Simulation summary

crystal & space group & theory & density of states within about 0.2 eV of the Fermi level [states/eV per atom] \\
\hline
SrRuSn$_{3}$ & I4mm, No. 107 & AM05 & 0.704 \\